| Compound | Case | Method | Remark | Reaction energy (to the separated products) [eV] |
|---|---|---|---|---|
| (2×1)-reconstructed Si<sub>0.5</sub>Ge<sub>0.5</sub>(100) surface with each dimer atom terminated by one chlorine atom | etch step (*Si)2SiCl2 → the surface without it + SiCl2(g) (SiCl2 leaving; once the site has reacted with 1 Cl2), silicon atom with starting bonds of 2.04 and 2.06 Å to chlorine and 2.33 and 2.33 Å to silicon, losing the 2.33 Å bond, 1.22 nm² simulation cell | rev-vdW-DF2//r²SCAN+rVV10 | r2SCAN+rVV10 missed its lab check on desorption; includes the strain of a crowded layer; one random arrangement of the alloy | 1.64 |